Computed values

According to DD-r2SCAN, Bi on Si's site next to interstitial N in diamond cubic Si in Fd-3m (in its lowest form at each charge) has an Ω_rel at q = 0 of 23.0 Å³, a minimum dE_f/dε over defect orientations for biaxial tensile strain in the (001) plane, charge state 0 of -210 meV/%, a maximum dE_f/dε over defect orientations for biaxial tensile strain in the (001) plane, charge state 0 of -121 meV/%, a strain derivative of the defect formation energy for uniaxial stress along [110] (tensile strain positive), charge state 0, minimum over defect orientations of -142 meV/% and a highest slope of formation energy vs. tensile strain among defect orientations, uniaxial stress along [110], charge 0 of -27 meV/%.
According to transition-state theory on r2SCAN+rVV10, a Fe monomer on Ta(100) (remark: this method missed its lab check on barriers; functionals disagree on its spin) has a k_hop per path along the easiest direction (T = 25 °C) of 1.8e-09 s⁻¹, a k_hop per path along the easiest direction (T = 100 °C) of 3.7e-05 s⁻¹, a k_hop per path along the easiest direction (T = 250 °C) of 3.1 s⁻¹ and a k_hop per path along the easiest direction (T = 400 °C) of 1600 s⁻¹.
According to HSE06 on r2SCAN geometries, an O atom (bonded to 1 In and 2 Ga at 1.85 to 2.08 Å) in amorphous InGaO_x (In/Ga = 1/5) (pristine, quenched model 3) (remark: such values missed their lab check; a learned potential made the glass) has an electric quadrupole coupling constant C_Q of the O-17 nucleus of 5.56 MHz.
At the HSE06 on r2SCAN geometries level, a Ga atom (bonded to 4 O; 3.77 Å from the defect) at an O vacancy with one H 3.9 Å away (charge -1; as H on metal; the missing O was bonded to 2 Ga and 2 Zn; the metals nearest to the vacant site are Ga at 1.4 Å, Ga at 1.7 Å, Ga at 2.1 Å, Ga at 3.0 Å and Ga at 3.6 Å) in amorphous Ga-Zn oxide (Ga:Zn = 5:1) (remark: such values missed their lab check; a learned potential made the glass; metals trap two of the electrons) shows a NQCC C_Q for Ga-71 of 15.2 MHz.
At the optB88-vdW//rev-vdW-DF2 level, O*-assisted removal of acac from adsorbed Ir(acac) on Ir(100), leaving Ir* and adsorbed CH3C(O)2CHC(CH3)O (acac: acetylacetonate) (remark: the same calculation in rev-vdW-DF2 missed its lab check) shows an activation barrier from reactants adsorbed at infinite separation of 1.52 eV.
According to DLPNO-CCSD(T)/CBS//B3LYP-D4 plus ωB97M-V/SMD solvation, the reaction H2O + Ga(OH)2(NHGaF(OH)(H2O))(H2O) → Ga(OH)2(NH2)(H2O) + GaF(OH)2(H2O) in water (non-ionized species at 1 mol·L⁻¹ in pure water, solvent not modeled explicitly) (remark: checked against only a few measurements) has a Gibbs free energy of reaction at 25 °C of -6.9 kJ mol⁻¹.
According to r2SCAN meta-GGA, vacancy-assisted Be migration in Mo2C in Pbcn, orthorhombic (Mo-site substitution plus Mo vacancy, a < c < b cell convention, element-rich limits at the elemental phases or spontaneous vacancy onset, ignoring other compounds) (remark: this method missed its lab check; diffusion in real samples may be far faster) has a diffusion activation energy at the equilibrium vacancy concentration under Mo-rich conditions of 4.65 eV and a diffusion activation energy at the equilibrium vacancy concentration under C-rich conditions of 4.40 eV.
At the ωB97X-D3(BJ) level, the transition state of the gas-phase reaction CoCp(CO)2 + SiF(OSiH3)3 → CoF(CO)2 + Si(OSiH3)3(cyclo[CHCHCHCHCH]) (triplet path, step 2 of 2; second reactant: a molecular model of a fluoride; surface modeled: silica) (remark: another of the model's groups binds in the highest saddle, which may lie too low) shows a Co–C separation for the bond that undergoes scission in the reaction of 2.41 angstrom, a Mayer bond order (MBO) of the Co–C bond cleaved during the reaction of 0.43, a Si–F separation for the bond that undergoes scission in the reaction of 2.50 angstrom, a Mayer bond order (MBO) of the Si–F bond cleaved during the reaction of 0.15, a Co-F internuclear distance for the bond formed in going from reactants to products of 1.95 angstrom and a Mayer bond order for the cobalt–fluorine bond established in the course of the reaction of 0.45.
At the rev-vdW-DF2 level, atomic P on the Ti(0001) surface (1.9 P atoms/nm², most stable site) (remark: magnetic, but relaxed without spin) shows a wavenumber ν̃ of the lowest of three localised phosphorus vibrations in a static lattice of 145 cm^-1, a median of the three phosphorus vibration frequencies in the rigid-lattice approximation of 245 cm^-1 and a P vibrational frequency (highest of three modes, frozen lattice) of 289 cm^-1.
According to r2SCAN meta-GGA, an O atom (bonded to 1 In, 1 Ga and 2 Zn; 3.51 Å from the defect) at an O vacancy (charge 0; the missing O was bonded to 1 Ga and 3 Zn; nearest metals Ga at 1.4 Å, Zn at 1.7 Å, Zn at 1.8 Å, Zn at 2.5 Å and Zn at 3.5 Å) in a-InGaZnO (In:Ga:Zn = 1:3:6) (remark: such values missed their lab check; a learned potential made the glass) has an electric quadrupole coupling constant C_Q of the O-17 nucleus of 3.57 MHz and an EFG tensor asymmetry of 0.48.
According to HSE06 hybrid DFT, near-interface N_O plus F in an a-Al2O3/a-InGaZnO4 stack (6.5 Å deep in a-InGaZnO4, measured from interface 1) (remark: one site in one model; includes a wider rearrangement of the stack; an unsure charge correction; its depth differs with its charge; not checked against measurements) has a DFT reaction energy of passivation against F2 molecules, E_F at mid-gap in amorphous InGaZnO4 (negative values exothermic) of -3.15 eV and an energy of reaction for passivation from HF with 1/2 H2 given off, Fermi energy at midgap of amorphous InGaZnO4 (negative = exothermic) of -0.24 eV.
According to RPBE//rev-vdW-DF2, the reaction Mo(N(CH3)2)4* → Mo(CH3NCH2)(N(CH3)2)3* + H* on Mo(321) precovered with 3.0 N(CH3)2 per nm² (slab area 1.67 × 10⁻¹⁴ cm² per cell) has a TS energy vs. gas-phase reactant of 3.47 eV and a change in apparent activation energy relative to the clean surface, both measured from the gas phase of 3.85 eV.
At the RPBE on rescaled r2SCAN geometries level, a freestanding (0001) thin film (t = 0.72 nm) of TaN in P-6m2, hexagonal (5-atomic-layer slab, Ta termination on both surfaces, ordered H overlayer adsorbed on the upper one at a coverage of 6.7 atoms/nm², 300 K, current ∥ [1-100]) (remark: not checked against measurements; functionals differ widely on its moments) shows a ballistic conductance per unit width of 4.71 G₀/nm, an area-specific ballistic conductance G_bal/A of 0.501 ×10¹⁵ S/m², a ballistic conductance per area normalized to the bulk value of 12.1, a bulk-normalized conductivity (CRTA, same τ as bulk) of 10.4 and a ballistic conductance normalised by that of the bare film for the same transport direction of 0.577.
According to HSE06 hybrid DFT, the C–vacancy complex (CN–VB) in zinc-blende BN (charge 0, spin 1, about C3v symmetry, nucleus: N with 4 B at 1.56 to 1.58 Å, 2.47 Å from the atom with the most spin, mean of 3 alike) has a ¹⁴N principal hyperfine coupling constant (smallest in magnitude) of 1.77 MHz, a nitrogen-14 hyperfine interaction tensor eigenvalue with the middle absolute value of 1.80 MHz, an A(¹⁴N) principal value (largest in magnitude) of 5.10 MHz and a core-polarization contribution to the ¹⁴N isotropic hyperfine coupling constant of -0.99 MHz.
According to DD-PBE0 on HSE06 geometries, the Ga–Ti complex (GaAl–TiAl) in w-AlN (charge 0, spin 1/2, about C1 symmetry, nucleus: Ti with 4 N at 1.96 to 2.05 Å, part of the defect and with the most spin) (remark: not checked against measurements) has a ⁴⁷Ti quadrupolar coupling constant of -35.7 MHz.
At the HSE06-D3(BJ)//r2SCAN+rVV10 level, the reaction Ga(C2H5)2* → GaC2H5* + H* + C2H4(g) (β-hydride elimination; the group's β H atom goes to a surface As atom that is two bonds from its site) at a threefold atom at the trench's edge and the dimer atom that it bears (Ga-H and As-Ga(C2H5)2) on otherwise clean GaAs(001)-β2(2×4) (2.55 nm² cell) (remark: not checked against measurements) shows a barrier height with respect to the start of the path of 2.44 eV, an E_a,rev (from adsorbed products) of 0.54 eV and an energetic span of the reaction path, desorption included (largest rise from any state to a later one) of 2.44 eV.